Calculated properties

1. orthorhombic S (space group Pnnm, #58), scheme: MBD, parts: molecules: HSE06+MBD (on r2SCAN+rVV10's structures) E$_{latt}$ (HSE06+MBD) 81.8 kJ mol⁻¹